Simulation summary

The initial uptake of MoO2Cl2 with no inhibitor on bare Pt(111) vs. a-HfO₂ (6.7 OH/nm²) (10 Pa precursor partial pressure) was studied in transition-state theory on optB88-vdW//r2SCAN+rVV10 (no better than guessing on published processes) (remark: r2SCAN+rVV10 missed its lab check on sticking probabilities; first steps on ideal surfaces, not a film's selectivity; one patch of a glass that a learned potential made; the limits are for a further step that takes 1 s or no time; this approach missed its lab check on selectivity; uptake on Pt(111) is rough), where its lower limit of log10 of the uptake rate on Pt(111) over that on HfO2 (250 °C) equals -5.6, its lower limit of log10 of the uptake rate on Pt(111) over that on HfO2 (400 °C) equals -8.1, its lower limit of log10 of the uptake rate on Pt(111) over that on HfO2 (550 °C) equals -9.7, its upper limit of log10 of the uptake rate on Pt(111) over that on HfO2 (250 °C) equals 0.0, its upper limit of log10 of the uptake rate on Pt(111) over that on HfO2 (400 °C) equals 0.0 and its upper limit of log10 of the uptake rate on Pt(111) over that on HfO2 (550 °C) equals 0.1.